r2SCAN-D4//ωB97X-D3(BJ) predicts that the product complex of the gas-phase protolysis Rh(MeCp)(chd) + CH3OH → Rh(CH3O)(chd) + MeCpH (singlet; MeCpH: 1-methylcyclopentadiene, chd: 1,3-cyclohexadiene) (remark: not checked against measurements) has an enthalpy at 298 K relative to the separated reactants of 67.8 kJ/mol.
r2SCAN-D4//ωB97X-D3(BJ) gives the pre-reactive complex in the gas-phase reaction of RhCl3 with HN(CH3)2 forming Rh(N(CH3)2)Cl2 and HCl (multiplicity = 1) (remark: not checked against measurements; a ground state's spin is unsure) an enthalpy at 298 K relative to the separated reactants of -179.6 kJ/mol.
PBE0-D3(BJ)//ωB97X-D3(BJ) predicts that the product complex for the gas-phase ligand-exchange reaction PtCl2(CO)2 + Al(C2H5)3 → Pt(C2H5)Cl(CO)2 + Al(C2H5)2Cl (multiplicity = 1) (remark: not checked against measurements) has an enthalpy at 298 K relative to the separated reactants of -199.0 kJ/mol.
ωB97M-V//ωB97X-D3(BJ) gives the reactant complex of the gas-phase protolysis Ru(Me-amd)2(CO)2 + N2H4 → Ru(Me-amd)(NH2NH)(CO)2 + HMe-amd (singlet; HMe-amd: N,N'-dimethylacetamidine, Me-amd: N,N'-dimethylacetamidinate) (remark: not checked against measurements) an enthalpy at 298 K relative to the separated reactants of -34.0 kJ/mol.
ωB97M-V//ωB97X-D3(BJ) predicts that the product complex of the gas-phase abstraction Ir(acac)(CO)2 + O → Ir(CH3C(O)CHC(CH2)O)(CO)2 + OH (triplet; acac: acetylacetonate) (remark: not checked against measurements) has an enthalpy at 298 K relative to the separated reactants of -139.6 kJ/mol.
ωB97M-V//ωB97X-D3(BJ) predicts that the reactant complex of the gas-phase protolysis Sc(acac)3 + HCl → Sc(acac)2Cl + Hacac (singlet; Hacac: acetylacetone (enol), acac: acetylacetonate) (remark: not checked against measurements) has an enthalpy at 298 K relative to the separated reactants of -33.9 kJ/mol.
PW6B95-D3(BJ)//ωB97X-D3(BJ) predicts that the reactant complex of the gas-phase protolysis NiCp2 + CH3C(O)OH → Ni(CH3C(O)O)Cp + CpH (triplet state) (remark: not checked against measurements) has an enthalpy at 298 K relative to the separated reactants of -17.4 kJ/mol.
PBE0-D3(BJ)//ωB97X-D3(BJ) predicts that the reactant complex of the gas-phase ligand exchange WO2Cl2 + Al(N(CH3)2)3 → WO2(N(CH3)2)Cl + Al(N(CH3)2)2Cl (singlet) (remark: not checked against measurements) has an enthalpy at 298 K relative to the separated reactants of -164.1 kJ/mol.
PBE0-D3(BJ)//ωB97X-D3(BJ) gives the reactant complex of the gas-phase abstraction Rh(EtCp)(chd) + OH → Rh(cyclo[CH2CHCHCHCHCH])(EtCp) + H2O (doublet; chd: 1,3-cyclohexadiene) (remark: not checked against measurements) an enthalpy at 298 K relative to the separated reactants of -123.6 kJ/mol.
PW6B95-D3(BJ)//ωB97X-D3(BJ) (ωB97X-V for some structures) predicts that the reactant complex of the gas-phase silylation ReCl5 + SiH4 → Re(SiH3)Cl4 + HCl (triplet) (remark: not checked against measurements; strong spin-orbit coupling is left out) has an enthalpy at 298 K relative to the separated reactants of -4.1 kJ/mol.
ωB97M-V//ωB97X-D3(BJ) gives the reactant complex of the gas-phase protolysis Cu(acac)2 + H2O2 → Cu(acac)(OOH) + Hacac (doublet; Hacac: acetylacetone (enol), acac: acetylacetonate) (remark: not checked against measurements) an enthalpy at 298 K relative to the separated reactants of -40.3 kJ/mol.
PW6B95-D3(BJ)//ωB97X-D3(BJ) gives an intermediate formed when SiH2Cl2 oxidatively adds to RuCl2(CO)2 in the gas phase to afford RuH(SiHCl2)Cl2(CO)2 (spin singlet, original and newly formed bonds coexisting) (remark: not checked against measurements) an enthalpy at 298 K relative to the separated reactants of -78.1 kJ/mol.
r2SCAN-D4//ωB97X-D3(BJ) gives the pre-reaction complex of the gas-phase ligand exchange MoHCl3 + AlH3 → MoH2Cl2 + AlH2Cl (triplet state) (remark: not checked against measurements) an enthalpy at 298 K relative to the separated reactants of -102.7 kJ/mol.
PW6B95-D3(BJ)//ωB97X-D3(BJ) gives the exit-channel complex of the gas-phase silylation Zr(N(CH3)2)4 + Si2H6 ⟶ Zr(N(CH3)2)3(SiH3) + SiH3N(CH3)2 (multiplicity = 1) (remark: not checked against measurements) an enthalpy at 298 K relative to the separated reactants of -15.0 kJ/mol.
PW6B95-D3(BJ)//ωB97X-D3(BJ) gives an intermediate of the gas-phase protolysis SiH(N(CH3)2)3 + HBr → SiHBr(N(CH3)2)2 + HN(CH3)2 (on the singlet surface, old Si-N bond retained and new H-N bond formed, other reacting bonds absent) (remark: not checked against measurements) an enthalpy at 298 K relative to the separated reactants of -55.1 kJ/mol.
r2SCAN-D4//ωB97X-D3(BJ) predicts that the reactant complex of the gas-phase insertion NbH3Cp2 + SiF2 → NbH2(SiHF2)Cp2 (multiplicity = 1) (remark: not checked against measurements) has an enthalpy at 298 K relative to the separated reactants of -68.6 kJ/mol.
PBE0-D3(BJ)//ωB97X-D3(BJ) predicts that the reactant complex of the gas-phase abstraction Ru(CH3)Cp(CO)2 + NH2 → Ru(CH2)Cp(CO)2 + NH3 (spin doublet) (remark: not checked against measurements) has an enthalpy at 298 K relative to the separated reactants of -10.5 kJ/mol.
PBE0-D3(BJ)//ωB97X-D3(BJ) gives the product complex of the gas-phase ligand exchange TiH(N(CH3)2)2Cl + SiH4 → TiH2(N(CH3)2)2 + SiH3Cl (singlet) (remark: not checked against measurements) an enthalpy at 298 K relative to the separated reactants of 69.0 kJ/mol.
PW6B95-D3(BJ)//ωB97X-D3(BJ) gives the reactant complex of the gas-phase protolysis Nb(CH3O)Cl4 + CH3OH → Nb(CH3O)2Cl3 + HCl (singlet) (remark: not checked against measurements) an enthalpy at 298 K relative to the separated reactants of -78.8 kJ/mol.
r2SCAN-D4//ωB97X-D3(BJ) predicts that the pre-reaction complex for the gas-phase abstraction reaction Pt(CH3)2(CO)2 + O → Pt(CH2)(CH3)(CO)2 + OH (triplet state) (remark: not checked against measurements) has an enthalpy at 298 K relative to the separated reactants of -71.6 kJ/mol.
r2SCAN-D4//ωB97X-D3(BJ) gives the reactant complex of the gas-phase abstraction TaH3Cp2 + O → TaH2Cp2 + OH (triplet state) (remark: not checked against measurements; strong spin-orbit coupling is left out) an enthalpy at 298 K relative to the separated reactants of -78.2 kJ/mol.
PW6B95-D3(BJ)//ωB97X-D3(BJ) predicts that the pre-reaction complex of the gas-phase ligand exchange Nb(CH3O)5 + AlCl3 → Nb(CH3O)4Cl + Al(CH3O)Cl2 (multiplicity = 1) (remark: not checked against measurements) has an enthalpy at 298 K relative to the separated reactants of -184.7 kJ/mol.
PW6B95-D3(BJ)//ωB97X-D3(BJ) predicts that the reactant complex of the gas-phase abstraction Ir(Me-amd)(CO)2 + O → Ir(CH3NC(CH2)NCH3)(CO)2 + OH (triplet; Me-amd: N,N'-dimethylacetamidinate) (remark: not checked against measurements) has an enthalpy at 298 K relative to the separated reactants of -108.8 kJ/mol.
r2SCAN-D4//ωB97X-D3(BJ) gives the pre-reaction complex for the gas-phase abstraction reaction CoCl2 + SiCl3 → CoCl + SiCl4 (triplet state) (remark: not checked against measurements) an enthalpy at 298 K relative to the separated reactants of -141.1 kJ/mol.
PBE0-D3(BJ)//ωB97X-D3(BJ) gives the reactant complex of the gas-phase abstraction Cu(Me-amd) + H → Cu(CH3NC(CH3)NCH2) + H2 (doublet; Me-amd: N,N'-dimethylacetamidinate) (remark: not checked against measurements) an enthalpy at 298 K relative to the separated reactants of -191.2 kJ/mol.
PW6B95-D3(BJ)//ωB97X-D3(BJ) gives the reactant complex of the gas-phase reaction CoCp2 + Si(OCH3)(OSiH3)3 → Co(CH3O)Cp + Si(OSiH3)3(cyclo[CHCHCHCHCH]) (doublet; second reactant: a molecular model of a methoxy group; surface modeled: silica) (remark: not checked against measurements) an enthalpy at 298 K relative to the separated reactants of -24.1 kJ/mol.
PBE0-D3(BJ)//ωB97X-D3(BJ) gives the exit-channel complex of the gas-phase silylation V(N(CH3)2)4 + SiH4 ⟶ V(N(CH3)2)3(SiH3) + HN(CH3)2 (spin doublet) (remark: not checked against measurements) an enthalpy at 298 K relative to the separated reactants of 48.9 kJ/mol.
PBE0-D3(BJ)//ωB97X-D3(BJ) predicts that an intermediate of the gas-phase oxidative addition Rh(EtCp) + SiH2Cl2 → RhH(SiHCl2)(EtCp) (S = 1, with both the original and the newly formed bonds) (remark: not checked against measurements) has an enthalpy at 298 K relative to the separated reactants of -146.4 kJ/mol.
r2SCAN-D4//ωB97X-D3(BJ) predicts that the reactant complex of the gas-phase protolysis Rh(cod)Cp + HBr → Rh(cod)Br + CpH (singlet; cod: 1,5-cyclooctadiene) (remark: not checked against measurements) has an enthalpy at 298 K relative to the separated reactants of -30.3 kJ/mol.
ωB97M-V//ωB97X-D3(BJ) gives the product complex for the gas-phase ligand-exchange reaction WHF5 + AlH3 → WH2F4 + AlH2F (multiplicity = 1) (remark: not checked against measurements) an enthalpy at 298 K relative to the separated reactants of -255.0 kJ/mol.
r2SCAN-D4//ωB97X-D3(BJ) gives an intermediate complex in the ligand exchange WH3Cl2 + AlH3 → WH4Cl + AlH2Cl in the gas phase (doublet, with both the old and the new bonds) (remark: not checked against measurements; strong spin-orbit coupling is left out) an enthalpy at 298 K relative to the separated reactants of -146.7 kJ/mol.
PBE0-D3(BJ)//ωB97X-D3(BJ) predicts that the product complex of the gas-phase ligand exchange Ir(acac)(cod) + Al(CH3)2Cl → Ir(cod)Cl + Al(acac)(CH3)2 (singlet; acac: acetylacetonate, cod: 1,5-cyclooctadiene) (remark: not checked against measurements) has an enthalpy at 298 K relative to the separated reactants of -166.0 kJ/mol.